Simulation summary

r²SCAN gives Tm$_4$ZrN$_5$ (thulium zirconium nitride) (I4/m) a rigidity modulus of 157 GPa and an elastic modulus of 375 GPa.
r²SCAN gives NiRhB (nickel rhodium boride) (C2/m) a rigidity modulus of 71 GPa and an elastic modulus of 195 GPa.
r²SCAN+rVV10 predicts that FeSi$_4$P$_4$ (P1) has a rigidity modulus of 101 GPa and an elastic modulus of 238 GPa.
r²SCAN predicts that Ti$_4$GaC$_3$ (titanium gallium carbide) (P6$_3$/mmc) has a rigidity modulus of 149 GPa and an elastic modulus of 353 GPa.
r²SCAN predicts that Cu$_4$CdZnSn$_2$S$_8$ (P$\bar{4}$2m) has a rigidity modulus of 28 GPa and an elastic modulus of 75 GPa.
r²SCAN+rVV10 predicts that RhTh$_3$Te$_2$ (rhodium thorium telluride) (C2/m) has a rigidity modulus of 33 GPa and an elastic modulus of 86 GPa.
r²SCAN predicts that TiAl$_2$ intermetallic (Cmmm) has a rigidity modulus of 90 GPa and an elastic modulus of 215 GPa.
r²SCAN predicts that RaCa$_2$Y$_6$O$_{12}$ (radium calcium yttrium oxide) (P$\bar{6}$) has a rigidity modulus of 65 GPa and an elastic modulus of 166 GPa.
r²SCAN predicts that HfGaGe (hafnium gallium germanide) (Cmcm) has a rigidity modulus of 76 GPa and an elastic modulus of 188 GPa.
r²SCAN+rVV10 predicts that RbSeO2F (P21/m) has a rigidity modulus of 10 GPa and an elastic modulus of 26 GPa.
r²SCAN predicts that CoSn$_2$ (cobalt distannide) (I4/mcm) has a rigidity modulus of 67 GPa and an elastic modulus of 165 GPa.
r²SCAN gives CsPbLaF$_6$ (cesium lead lanthanum fluoride) (P3) a rigidity modulus of 21 GPa and an elastic modulus of 55 GPa.
r²SCAN gives MnCo$_3$Ga$_4$ intermetallic (P4/mmm) a rigidity modulus of 72 GPa and an elastic modulus of 185 GPa.
r²SCAN predicts that YMnSi (yttrium manganese silicide) (P4/nmm) has a rigidity modulus of 66 GPa and an elastic modulus of 157 GPa.
PBEsol gives La$_3$Mg$_2$Ga$_9$ intermetallic (Immm) a rigidity modulus of 44 GPa and an elastic modulus of 109 GPa.
r²SCAN predicts that Mg$_2$Zn$_3$Al intermetallic (R$\bar{3}$m) has a rigidity modulus of 28 GPa and an elastic modulus of 74 GPa.